Simulation summary

According to DFT (r2SCAN), W (space group Im-3m) (in tension along [221], other stresses relaxed) has a transverse strain ε⊥ orthogonal to [1-10] and the load under an applied tensile strain of 15% of -4.4 %, a transverse strain ε⊥ orthogonal to [1-10] and the load under an applied tensile strain of 17.5% of -5.3 %, a transverse strain ε⊥ orthogonal to [1-10] and the load under an applied tensile strain of 20% of -6.2 %, a transverse strain ε⊥ orthogonal to [1-10] and the load under an applied tensile strain of 22.5% of -7.1 %, a transverse strain ε⊥ orthogonal to [1-10] and the load under an applied tensile strain of 25% of -7.9 % and a transverse strain ε⊥ orthogonal to [1-10] and the load under an applied tensile strain of 27.5% of -8.8 %.
According to rev-vdW-DF2, CH3C(N)N/Cu(111) has a shortest C-Cu distance (adsorbate C, surface Cu) of 2.12 Å, a shortest N-Cu distance (adsorbate N, surface Cu) of 1.94 Å, a C–H bond distance in the adsorbate of 1.10 Å, a C–C bond distance in the adsorbate of 1.51 Å and a C–N bond distance in the adsorbate of 1.36 Å.